First-principles data

NiMnTe (F-43m) / r²SCAN / solar absorptivity of the opaque material 55 % / daylight transmittance of a 10 nm film 24 % / absorptive part ε_2 of the interband dielectric function averaged from 800 to 2500 nm 4.7
α-MoGe2 / r²SCAN / solar absorptivity of the opaque material 54 % / daylight transmittance of a 10 nm film 21 % / width of the hyperbolic frequency range 0.00 eV / absorptive part ε_2 of the interband dielectric function averaged from 800 to 2500 nm 8.4
Ba3Cu2Sb4 (C2/m) / r2SCAN+rVV10 / solar absorptivity of the opaque material 55 % / daylight transmittance of a 10 nm film 39 % / width of the hyperbolic frequency range 0.00 eV / absorptive part ε_2 of the interband dielectric function averaged from 800 to 2500 nm 21
Y2FeSi (Amm2) / r²SCAN / solar absorptivity of the opaque material 46 % / daylight transmittance of a 10 nm film 27 % / width of the hyperbolic frequency range 0.00 eV / absorptive part ε_2 of the interband dielectric function averaged from 800 to 2500 nm 37
Ba2GeSbAs (P21/m) / r2SCAN+rVV10 / solar absorptivity of the opaque material 64 % / daylight transmittance of a 10 nm film 45 % / width of the hyperbolic frequency range 0.00 eV / absorptive part ε_2 of the interband dielectric function averaged from 800 to 2500 nm 10
Sr3N2 (R-3) / r²SCAN / solar absorptivity of the opaque material 75 % / daylight transmittance of a 10 nm film 57 % / width of the hyperbolic frequency range 0.00 eV / absorptive part ε_2 of the interband dielectric function averaged from 800 to 2500 nm 2.8
Y2Sc2C3 (C2/m) / r²SCAN / solar absorptivity of the opaque material 61 % / daylight transmittance of a 10 nm film 40 % / width of the hyperbolic frequency range 0.00 eV / absorptive part ε_2 of the interband dielectric function averaged from 800 to 2500 nm 11
Cu2O (Imma) / r²SCAN / solar absorptivity of the opaque material 70 % / daylight transmittance of a 10 nm film 52 % / width of the hyperbolic frequency range 0.00 eV / absorptive part ε_2 of the interband dielectric function averaged from 800 to 2500 nm 3.5
Sr4Ca3Sn3N2 (Cmmm) / r²SCAN / solar absorptivity of the opaque material 62 % / daylight transmittance of a 10 nm film 35 % / width of the hyperbolic frequency range 0.00 eV / absorptive part ε_2 of the interband dielectric function averaged from 800 to 2500 nm 6.4
Ca3ZnGe3 (C2/m) / r²SCAN / solar absorptivity of the opaque material 55 % / daylight transmittance of a 10 nm film 21 % / width of the hyperbolic frequency range 0.00 eV / absorptive part ε_2 of the interband dielectric function averaged from 800 to 2500 nm 13
EuMn2Sb2 (P-3m1) / r2SCAN+rVV10 / solar absorptivity of the opaque material 63 % / daylight transmittance of a 10 nm film 37 % / width of the hyperbolic frequency range 0.00 eV / absorptive part ε_2 of the interband dielectric function averaged from 800 to 2500 nm 5.1
Sb2S (P-3m1) / r2SCAN+rVV10 / solar absorptivity of the opaque material 49 % / daylight transmittance of a 10 nm film 14 % / width of the hyperbolic frequency range 0.00 eV / absorptive part ε_2 of the interband dielectric function averaged from 800 to 2500 nm 17
Ba2TiSeS3 (Immm) / r2SCAN+rVV10 / solar absorptivity of the opaque material 66 % / daylight transmittance of a 10 nm film 37 % / width of the hyperbolic frequency range 0.00 eV / absorptive part ε_2 of the interband dielectric function averaged from 800 to 2500 nm 2.6
RuTaO4 (I41md) / r²SCAN / solar absorptivity of the opaque material 74 % / daylight transmittance of a 10 nm film 67 % / width of the hyperbolic frequency range 0.00 eV / absorptive part ε_2 of the interband dielectric function averaged from 800 to 2500 nm 6.9
Rb2Sn2BiP (P3m1) / r2SCAN+rVV10 / solar absorptivity of the opaque material 65 % / daylight transmittance of a 10 nm film 33 % / width of the hyperbolic frequency range 0.00 eV / absorptive part ε_2 of the interband dielectric function averaged from 800 to 2500 nm 2.4
LaPdSb (P63mc) / r2SCAN+rVV10 / solar absorptivity of the opaque material 51 % / daylight transmittance of a 10 nm film 30 % / width of the hyperbolic frequency range 0.00 eV / absorptive part ε_2 of the interband dielectric function averaged from 800 to 2500 nm 9.9
Li(O2)4 (R-3m) / r2SCAN+rVV10 / solar absorptivity of the opaque material 73 % / daylight transmittance of a 10 nm film 93 % / width of the hyperbolic frequency range 0.48 eV / absorptive part ε_2 of the interband dielectric function averaged from 800 to 2500 nm 5.2
ZnAu2GeTe4 (I-42m) / r2SCAN+rVV10 / solar absorptivity of the opaque material 65 % / daylight transmittance of a 10 nm film 44 % / width of the hyperbolic frequency range 0.00 eV / absorptive part ε_2 of the interband dielectric function averaged from 800 to 2500 nm 11
Sb2Se (P-3m1) / r2SCAN+rVV10 / solar absorptivity of the opaque material 43 % / daylight transmittance of a 10 nm film 11 % / width of the hyperbolic frequency range 0.00 eV / absorptive part ε_2 of the interband dielectric function averaged from 800 to 2500 nm 24
La2Zn6Si3 (P-62m) / r²SCAN / solar absorptivity of the opaque material 43 % / daylight transmittance of a 10 nm film 12 % / width of the hyperbolic frequency range 0.00 eV / absorptive part ε_2 of the interband dielectric function averaged from 800 to 2500 nm 26
Ba2Zn2SnAs4 (C2/m) / r2SCAN+rVV10 / solar absorptivity of the opaque material 54 % / daylight transmittance of a 10 nm film 33 % / width of the hyperbolic frequency range 0.00 eV / absorptive part ε_2 of the interband dielectric function averaged from 800 to 2500 nm 18
Cu2GeS3 (Imm2) / r²SCAN / solar absorptivity of the opaque material 71 % / daylight transmittance of a 10 nm film 58 % / width of the hyperbolic frequency range 0.00 eV / absorptive part ε_2 of the interband dielectric function averaged from 800 to 2500 nm 5.1
SrAgBi (P63/mmc) / r2SCAN+rVV10 / solar absorptivity of the opaque material 54 % / daylight transmittance of a 10 nm film 14 % / width of the hyperbolic frequency range 0.00 eV / absorptive part ε_2 of the interband dielectric function averaged from 800 to 2500 nm 6.4
Cs3Pb2Cl9 (P-3m1) / r2SCAN+rVV10 / solar absorptivity of the opaque material 82 % / daylight transmittance of a 10 nm film 84 % / width of the hyperbolic frequency range 0.00 eV / absorptive part ε_2 of the interband dielectric function averaged from 800 to 2500 nm 4.5
Cr4GaAl (P4/mmm) / r²SCAN / solar absorptivity of the opaque material 48 % / daylight transmittance of a 10 nm film 18 % / width of the hyperbolic frequency range 0.00 eV / absorptive part ε_2 of the interband dielectric function averaged from 800 to 2500 nm 23
CrGa4 (Im-3m) / r²SCAN / solar absorptivity of the opaque material 53 % / daylight transmittance of a 10 nm film 17 % / absorptive part ε_2 of the interband dielectric function averaged from 800 to 2500 nm 14
HfTcCoSn (F-43m) / r²SCAN / solar absorptivity of the opaque material 47 % / daylight transmittance of a 10 nm film 22 % / absorptive part ε_2 of the interband dielectric function averaged from 800 to 2500 nm 23
YAuPb (F-43m) / r²SCAN / solar absorptivity of the opaque material 47 % / daylight transmittance of a 10 nm film 16 % / absorptive part ε_2 of the interband dielectric function averaged from 800 to 2500 nm 14
ordered HgTe0.8Se0.2 (R3m) / r2SCAN+rVV10 / solar absorptivity of the opaque material 65 % / daylight transmittance of a 10 nm film 37 % / width of the hyperbolic frequency range 0.00 eV / absorptive part ε_2 of the interband dielectric function averaged from 800 to 2500 nm 4.7
EuYb2SbBr3 (P4/mmm) / r2SCAN+rVV10 / solar absorptivity of the opaque material 80 % / daylight transmittance of a 10 nm film 70 % / width of the hyperbolic frequency range 0.00 eV / absorptive part ε_2 of the interband dielectric function averaged from 800 to 2500 nm 4.5
ZnSnAs2 (R3m) / r2SCAN+rVV10 / solar absorptivity of the opaque material 62 % / daylight transmittance of a 10 nm film 41 % / width of the hyperbolic frequency range 0.00 eV / absorptive part ε_2 of the interband dielectric function averaged from 800 to 2500 nm 4.3
Cs2Y2Bi2S (I4/mmm) / r2SCAN+rVV10 / solar absorptivity of the opaque material 69 % / daylight transmittance of a 10 nm film 49 % / width of the hyperbolic frequency range 0.00 eV / absorptive part ε_2 of the interband dielectric function averaged from 800 to 2500 nm 3.2